Relaxed structures from a DFT study of an N vacancy near the interface of Si3N4 on GaN(1-100)

They can include metastable forms and reference structures, such as a clean host or a free molecule. Learned potentials proposed many of the starting structures, and made any amorphous part.

A periodic cell (Ga160H36N299Si100, charge +2, net moment 1 μB), relaxed in HSE06:
595
Lattice="12.7344 10.3688 0 -12.7344 10.3688 0 -0.7444 -0.0573 24.4299" pbc="T T T"
H 7.742 9.936 0.026
Ga -8.04 12.872 0.306
Ga -1.772 2.448 0.532
Ga 4.696 12.781 0.465
Ga -4.952 12.974 0.499
Ga 7.799 12.964 0.462
N 4.582 14.826 0.534
N -11.287 9.608 0.611
N 1.446 9.594 0.626
Ga -1.786 12.806 0.55
Ga 1.503 2.521 0.653
N -1.862 4.46 0.734
N -5.016 4.611 0.693
N 1.398 4.576 0.669
N -1.878 9.693 0.69
N 10.864 9.696 0.691
Ga 1.487 12.87 0.659
N 1.312 14.93 0.71
Ga 4.578 7.599 0.792
N 4.773 9.604 0.847
N -7.986 9.691 0.831
N -1.894 14.834 0.793
N -5.064 14.992 0.784
Ga -1.878 7.723 0.917
Ga 1.304 7.675 0.882
Ga -8.161 7.75 0.926
Ga 1.305 18.057 0.921
Ga -5.005 7.723 0.957
N -4.96 9.669 0.971
N 7.799 9.672 1.006
Ga -1.869 18.105 0.961
Ga 7.743 7.746 1.054
N -0.163 1.928 1.545
Ga -0.18 10.331 1.526
Ga 12.572 10.341 1.524
N 9.361 12.331 1.542
Ga 3.067 10.297 1.645
Ga -9.669 10.365 1.621
N -9.595 12.345 1.569
N -3.392 12.326 1.552
N -0.178 12.285 1.553
N 3.115 12.266 1.594
N 6.263 12.344 1.576
N -6.507 12.402 1.552
Ga 2.975 15.499 1.585
Ga -3.425 5.142 1.727
Ga -0.242 5.135 1.667
Ga 2.983 5.176 1.694
N 2.944 7.109 1.731
Ga -3.372 10.38 1.738
Ga -0.259 15.514 1.722
Ga 6.131 15.5 1.686
Ga 6.061 5.161 1.789
N -6.61 7.067 1.83
N -0.281 7.093 1.808
N 6.112 7.086 1.839
Ga -6.518 10.449 1.774
Ga 6.225 10.407 1.804
Ga 9.386 10.401 1.757
Ga -3.433 15.514 1.805
N 2.938 17.451 1.75
N -3.429 7.082 1.863
N -3.419 17.451 1.908
N -0.293 17.473 1.86
Ga -0.193 2.545 3.433
Ga 3.041 2.562 3.442
N -0.194 9.714 3.414
Ga -0.198 12.908 3.443
Ga 3.036 12.92 3.445
Ga 9.355 12.935 3.45
N 2.987 14.875 3.44
N -0.193 20.092 3.419
N -3.411 4.504 3.535
N -0.22 4.499 3.492
N 2.97 4.513 3.509
N -9.741 9.713 3.454
N -3.368 9.717 3.549
N 2.996 9.701 3.48
Ga -6.551 12.945 3.457
Ga -3.384 12.923 3.467
Ga 6.193 12.94 3.457
N -0.224 14.86 3.529
N 6.145 14.878 3.504
Ga 2.965 7.746 3.566
Ga -6.59 7.76 3.612
Ga -3.407 7.753 3.639
Ga -0.234 7.754 3.595
Ga 6.125 7.766 3.635
N -6.559 9.728 3.566
N 6.178 9.721 3.596
N 9.375 9.722 3.562
N -6.586 14.88 3.583
N -3.41 14.864 3.588
Ga -0.234 18.133 3.633
Ga 2.958 18.112 3.565
Ga 9.335 7.762 3.682
N -1.779 1.933 4.386
N 1.416 1.935 4.361
Ga -1.808 5.145 4.449
Ga 1.364 5.147 4.434
Ga -1.759 10.343 4.423
Ga 1.388 10.346 4.383
Ga -11.339 10.351 4.378
Ga -8.169 10.353 4.439
Ga 10.983 10.354 4.432
N -8.134 12.304 4.41
N -4.969 12.303 4.408
N -1.783 12.293 4.394
N 1.414 12.298 4.367
N 4.605 12.303 4.41
N 7.776 12.307 4.407
Ga 1.394 15.509 4.415
Ga 4.552 15.525 4.429
Ga -5.003 5.158 4.457
Ga 4.546 5.156 4.478
N -8.193 7.112 4.487
N -5.007 7.11 4.518
N -1.809 7.101 4.512
N 1.372 7.104 4.466
N 4.532 7.109 4.503
N 7.72 7.114 4.529
Ga -4.965 10.354 4.466
Ga 4.565 10.356 4.455
Ga 7.778 10.361 4.479
Ga -4.995 15.53 4.505
Ga -1.798 15.512 4.488
N -1.808 17.469 4.546
N 1.377 17.47 4.481
Ga 1.396 2.558 6.235
N -11.348 9.703 6.222
N 1.383 9.703 6.226
Ga 1.397 12.927 6.239
Ga -1.789 2.557 6.257
N -5.003 4.517 6.284
N -1.813 4.507 6.284
N 1.38 4.511 6.268
N 4.557 4.52 6.302
Ga -5.004 7.75 6.337
Ga -1.816 7.738 6.332
Ga 1.371 7.744 6.297
Ga -8.182 7.753 6.316
Ga 4.546 7.756 6.33
N -8.181 9.71 6.263
N -4.976 9.705 6.278
N -1.774 9.697 6.258
N 4.552 9.71 6.275
N 7.761 9.707 6.288
N 10.964 9.7 6.265
Ga -8.155 12.938 6.268
Ga -4.978 12.934 6.275
Ga -1.788 12.92 6.266
Ga 4.581 12.943 6.264
Ga 7.758 12.939 6.269
N -4.998 14.882 6.319
N -1.807 14.87 6.312
N 1.394 14.88 6.259
N 4.562 14.894 6.269
Ga 1.379 18.111 6.306
Ga 7.729 7.754 6.352
Ga -1.811 18.111 6.358
N -0.188 1.919 7.183
Ga -3.414 5.143 7.218
Ga -0.215 5.136 7.201
Ga 2.965 5.155 7.217
N -6.597 7.115 7.24
N -3.416 7.096 7.235
N -0.216 7.092 7.212
N 2.953 7.109 7.221
N 6.133 7.115 7.247
Ga -12.916 10.333 7.189
Ga -9.774 10.346 7.176
Ga -3.374 10.335 7.17
Ga -0.187 10.331 7.189
Ga 2.956 10.349 7.181
Ga 9.364 10.34 7.176
Ga -6.578 10.353 7.165
Ga 6.157 10.358 7.17
N -9.754 12.302 7.184
N -6.571 12.308 7.21
N -3.38 12.29 7.193
N -0.186 12.286 7.189
N 2.983 12.304 7.186
N 6.166 12.312 7.207
N 9.355 12.294 7.188
Ga -6.588 15.528 7.241
Ga -3.406 15.51 7.242
Ga -0.198 15.502 7.206
Ga 2.977 15.523 7.209
Ga 6.147 15.53 7.221
N -3.417 17.465 7.247
N -0.207 17.459 7.223
N 2.964 17.477 7.223
Ga -0.189 2.533 9.047
Ga -3.386 2.553 9.045
N -0.213 4.485 9.034
Ga -0.242 7.725 9.038
Ga -9.775 7.753 9.047
Ga 2.95 7.756 9.045
N -9.77 9.71 9.007
N -6.58 9.723 8.975
N -3.388 9.679 8.979
N -0.181 9.681 9.024
N 2.961 9.712 9.011
N 6.153 9.725 8.978
N 9.349 9.68 8.983
Ga -9.751 12.948 9.033
Ga 2.986 12.952 9.037
N -0.201 14.853 9.04
Ga -0.231 18.092 9.047
N -0.175 20.049 9.023
N -3.441 4.501 9.056
N 2.98 4.529 9.058
Ga -3.446 7.725 9.069
Ga -6.599 7.768 9.073
Ga 6.134 7.77 9.077
Ga -3.383 12.918 9.051
Ga -0.185 12.901 9.053
Ga -6.568 12.957 9.068
Ga 6.166 12.962 9.065
N -6.587 14.901 9.073
N -3.433 14.866 9.075
N 2.989 14.9 9.055
N 6.147 14.905 9.058
Ga -3.442 18.094 9.08
Ga -1.828 5.095 9.944
N -1.843 7.048 9.934
N 1.35 7.092 9.943
Ga -4.975 10.348 9.871
Ga -1.799 10.287 9.909
Ga 10.941 10.289 9.906
Ga -8.165 10.397 9.87
Ga 4.568 10.402 9.872
Ga 7.76 10.352 9.869
N -1.834 17.415 9.936
N -1.785 1.875 9.964
N 1.42 1.906 9.991
Ga 1.374 5.131 9.961
Ga -5.024 5.156 10.038
Ga 4.572 5.173 10.013
N -8.196 7.127 9.986
N -5.037 7.107 10.034
N 4.533 7.126 9.979
N 7.697 7.104 10.033
Ga -11.332 10.319 9.991
Ga 1.398 10.322 9.992
N -1.782 12.242 9.971
N -4.968 12.311 9.996
N 1.423 12.276 9.996
N 7.765 12.315 9.993
N -8.179 12.357 10.006
N 4.558 12.36 10.01
Ga -5.02 15.521 10.045
Ga -1.815 15.461 9.955
Ga 1.385 15.499 9.969
Ga 4.58 15.543 10.017
N 1.361 17.46 9.952
N -4.978 9.684 11.639
N 7.757 9.683 11.635
N -8.123 9.777 11.644
N 4.612 9.778 11.644
N -1.846 4.401 11.748
Ga 1.288 7.736 11.744
N -1.795 9.586 11.691
N 10.95 9.586 11.686
Ga -1.769 2.458 11.819
Ga 1.453 2.523 11.831
N 1.396 4.467 11.784
Ga -1.911 7.644 11.756
Ga -8.25 7.821 11.786
Ga 4.478 7.822 11.775
Ga -1.76 12.823 11.828
Ga 1.459 12.892 11.84
N -1.832 14.765 11.759
N 1.407 14.836 11.793
Ga -1.893 18.012 11.756
Ga 1.302 18.101 11.757
N -5.083 4.55 11.902
N 4.595 4.613 11.879
Ga -5.088 7.762 11.891
Ga 7.652 7.762 11.885
N -11.301 9.69 11.855
N 1.429 9.692 11.855
Ga -8.171 13.034 11.866
Ga -4.936 12.959 11.857
Ga 4.566 13.04 11.875
Ga 7.793 12.966 11.854
N -5.078 14.914 11.908
N 4.608 14.987 11.887
Ga -6.511 10.415 12.54
Ga 6.226 10.415 12.54
N -0.31 6.965 12.628
Ga -3.382 10.142 12.626
Ga 9.359 10.146 12.61
N -6.564 12.337 12.642
N 6.173 12.334 12.648
N -0.296 17.328 12.638
N -0.105 1.851 12.742
Ga -0.248 4.965 12.694
N 2.845 7.1 12.7
Ga -12.964 10.245 12.741
Ga -0.235 10.246 12.744
Ga -0.235 15.327 12.713
N -3.46 17.31 12.746
N 2.855 17.469 12.719
Ga -3.413 4.959 12.783
Ga 2.931 5.165 12.756
N -3.474 6.945 12.767
Ga -9.601 10.33 12.762
Ga 3.133 10.336 12.763
N -3.354 12.101 12.793
N 9.375 12.104 12.786
N -0.097 12.22 12.758
Ga -3.403 15.326 12.784
Ga 2.945 15.534 12.77
N -6.736 7.376 12.94
N 5.996 7.366 12.923
Ga -6.618 5.304 13.044
Ga 6.108 5.292 13.011
N -9.703 12.296 12.981
N 3.033 12.297 12.987
H -6.571 12.511 13.647
H 6.168 12.511 13.652
N -8.899 9.172 14.145
N 3.833 9.163 14.138
H -0.776 9.874 14.135
H -0.755 20.248 14.139
Si -10.064 7.983 14.241
Si 2.655 7.984 14.218
N -3.789 9.203 14.219
N 8.967 9.195 14.193
N -0.347 4.044 14.333
Si -0.316 7.43 14.29
Si 5.446 8.549 14.329
Si -0.296 17.785 14.302
Si -0.128 2.385 14.44
N -3.471 3.875 14.367
N 3.146 4.344 14.414
Si -3.472 7.546 14.441
Si -7.285 8.564 14.35
N -6.372 9.982 14.372
N 6.37 9.956 14.366
N -3.434 14.246 14.371
N -0.318 14.413 14.36
N 3.169 14.716 14.425
Si -3.452 17.908 14.415
Si -3.17 2.189 14.504
Si -3.151 12.558 14.509
Si -0.109 12.752 14.461
N 1.044 8.451 14.618
Si -9.835 13.028 14.64
N 1.054 18.814 14.63
Si 2.91 13.034 14.654
N -1.869 7.518 14.957
N -6.744 15.355 14.965
N 6.01 15.379 15.001
N -1.856 17.87 14.955
N -1.583 1.778 15.117
N -1.569 12.142 15.129
Si 7.877 10.021 15.177
Si -4.872 10.055 15.194
N 1.384 2.136 15.376
N 0.258 6.291 15.415
N 1.397 12.521 15.404
N -4.317 16.68 15.438
N 0.28 16.657 15.438
Si 4.45 4.428 15.514
N -4.335 6.331 15.494
H -1.564 11.214 15.532
H 11.159 11.216 15.514
Si 4.473 14.796 15.535
N -4.158 11.611 15.637
N 8.572 11.578 15.627
N 2.854 7.14 15.677
N 5.564 7.562 15.725
N 2.874 17.534 15.716
Si -3.602 4.678 15.845
Si -0.419 4.834 15.82
N -7.167 7.596 15.757
N -8.473 13.04 15.824
N 4.266 13.024 15.82
Si -3.564 15.057 15.842
H -1.81 7.295 15.942
Si -0.374 15.193 15.856
H -1.809 17.631 15.936
Si -5.994 6.326 16.036
Si 6.756 6.286 15.95
Si 1.252 7.441 16.086
Si 1.267 17.816 16.106
H -5.399 13.862 16.366
N -2.008 4.866 16.5
N 7.699 9.008 16.532
H 7.285 13.882 16.475
N -1.975 15.227 16.522
H 6.727 8.733 16.632
N -5.071 9.099 16.579
Si -8.533 7.124 16.705
Si 4.18 7.122 16.656
H -6.037 8.806 16.685
N -4.515 3.541 16.881
N -10.54 10.469 16.927
N 2.202 10.476 16.91
N -4.517 13.944 16.874
N 4.228 5.381 16.993
N 4.27 15.748 16.996
Si 1.562 1.74 17.102
H 1.526 4.83 17.075
Si 1.602 12.128 17.14
H 1.549 15.254 17.143
N 0.583 4.478 17.184
Si 8.612 12.226 17.285
Si -4.101 12.273 17.296
N 0.613 14.878 17.256
Si -8.368 12.624 17.485
Si 4.415 12.611 17.482
N 0.787 8 17.583
H -2.875 9.858 17.636
N 0.773 18.378 17.59
H 9.879 9.683 17.699
N 6.641 6.203 17.771
N -6.157 6.314 17.914
Si -11.726 9.707 17.876
Si 1.022 9.705 17.865
N 3.836 8.109 18.05
Si 8.475 9.413 17.971
Si -4.253 9.531 17.985
N -0.702 9.936 17.959
N -0.721 20.298 17.955
Si -1.942 5.351 18.11
N -8.873 8.108 18.106
Si -9.321 9.838 18.117
Si 3.411 9.858 18.09
N -8.003 11.006 18.052
N 4.771 10.959 18.053
N -9.952 12.897 18.101
N 2.835 12.879 18.148
Si -1.883 15.701 18.131
N 0.182 1.983 18.236
Si 5.382 5.106 18.191
N 5.614 13.659 18.248
N -2.688 2.09 18.276
N -1.865 7.041 18.314
N 7.701 10.985 18.311
N -5.04 11.114 18.341
N 0.223 12.367 18.277
N -2.65 12.487 18.292
Si 5.374 15.47 18.263
N -1.871 17.402 18.327
N -7.255 13.702 18.375
Si -0.67 8.2 18.476
Si -0.682 18.572 18.476
Si -1.283 1.036 18.693
Si 0.266 3.689 18.654
Si -1.241 11.415 18.712
Si 0.356 14.066 18.741
H 2.344 16.554 18.821
N -3.459 5.149 18.973
H 2.613 6.007 18.964
N 8.339 8.007 18.988
N -4.301 8.13 18.987
N -3.426 15.481 18.98
Si 6.186 10.598 19.055
Si -6.578 10.784 19.064
N -1.236 4.205 19.205
Si 6.71 7.4 19.195
N 2.089 9.82 19.242
Si -5.913 7.598 19.287
N -10.67 9.822 19.267
N -1.178 14.588 19.26
Si -2.836 3.515 19.391
Si -3.245 6.862 19.391
Si 3.514 7.058 19.415
Si -2.783 13.879 19.412
Si -3.248 17.193 19.366
Si 3.423 17.342 19.411
N 6 8.947 19.481
N -6.687 9.14 19.485
N 5.096 6.158 19.677
N 4.749 16.193 19.727
Si 2.614 2.927 19.767
N 1.448 4.197 19.821
H -5.242 14.65 19.78
H -5.257 4.358 19.913
Si 5.785 13.119 19.907
Si 2.743 13.243 19.865
N 1.561 14.536 19.929
N -0.141 8.356 20.085
H 5.228 8.915 20.141
Si -7.196 13.376 20.081
N -0.182 18.713 20.091
H -7.388 9.035 20.213
N -1.675 10.834 20.377
N 11.046 10.843 20.362
Si -11.274 8.85 20.525
Si 1.496 8.889 20.512
N 6.008 11.519 20.522
N -6.881 11.763 20.539
N 4.302 13.6 20.515
N -8.703 14.066 20.532
H -10.683 11.216 20.575
N 6.94 14.192 20.597
N -5.841 14.467 20.6
N -9.935 7.776 20.813
N 2.89 7.833 20.813
N -3.305 2.822 20.924
H -0.638 3.29 20.907
N -10.678 12.174 20.893
N -3.357 13.207 20.931
N -2.766 6.904 20.999
N -5.895 7.266 20.996
N 2.065 12.167 20.987
H -0.688 13.733 20.98
N -2.889 17.214 21.03
Si 5.917 5.57 21.126
N 6.971 7.004 21.087
Si 4.777 15.133 21.123
H -2.051 6.199 21.184
Si -0.839 9.508 21.178
H -2.243 16.447 21.24
H -4.793 17.046 21.247
Si -0.856 19.898 21.156
Si 1.814 4.902 21.34
H -5.937 6.301 21.277
H 2.701 11.469 21.341
N 3.562 4.707 21.451
Si 1.753 15.323 21.488
Si -2.127 1.72 21.558
N -0.649 2.544 21.595
Si -2.153 12.078 21.564
N -0.683 12.918 21.582
N 0.741 9.713 21.829
N -12.027 9.78 21.79
Si -4.713 13.65 21.945
Si 8.017 13.6 21.885
N 3.354 15.54 21.906
Si 0.967 2.27 22.126
Si 0.926 12.671 22.155
N 1.312 6.284 22.25
Si -6.881 11.417 22.314
Si 5.881 11.379 22.3
H -1.109 3.92 22.445
Si -2.944 7.833 22.384
Si -5.789 8.284 22.438
N 1.174 16.733 22.384
Si -2.912 18.194 22.41
Si 2.649 7.393 22.492
N -1.745 9.07 22.535
H -1.172 14.272 22.506
Si 2.633 17.786 22.514
N -1.747 19.434 22.518
N 1.315 3.872 22.595
Si 6.965 8.305 22.571
N -4.208 9.038 22.641
N 8.534 9.018 22.641
N -6.976 9.618 22.649
N 5.747 9.556 22.68
N 1.198 14.26 22.675
N 5.603 15.219 22.682
N -7.001 15.29 22.682
N -4.253 4.595 22.855
N -1.201 4.858 22.869
N -5.655 12.534 22.916
N 7.108 12.465 22.915
N -4.269 15.002 22.927
N -1.276 15.221 22.887
N -10.043 9.149 23.097
Si 4.081 4.85 23.173
N 2.718 9.042 23.176
N -2.636 11.698 23.198
N 10.132 11.691 23.193
N -8.322 11.609 23.277
N 4.422 11.582 23.306
Si 0.437 5.144 23.384
Si -2.899 10.021 23.391
Si 1.232 10.029 23.409
Si 9.858 10.029 23.397
Si -11.501 10.062 23.376
Si 4.098 15.649 23.443
Si -5.71 5.34 23.516
Si -8.552 9.913 23.508
Si 0.342 15.551 23.453
N 1.032 1.369 23.551
Si -2.729 5.157 23.563
N 3.672 6.52 23.557
N -5.822 7.04 23.637
Si 4.198 9.889 23.558
N 1.023 11.712 23.552
Si -2.747 15.535 23.64
N -2.817 6.818 23.718
N -8.962 6.913 23.678
N 6.914 7.066 23.731
Si -5.683 15.742 23.671
N -2.822 17.2 23.757
H 0.165 6.818 23.992
H 0.019 17.169 24.104
H -5.754 9.864 24.416
